Within PBEsol, orthorhombic LaYRu2Co2B4 (C222, No. 21) is found to have a near-Fermi-level density of states (DOS, window half-width ≈ 0.2 eV) of 0.301 states/eV per atom.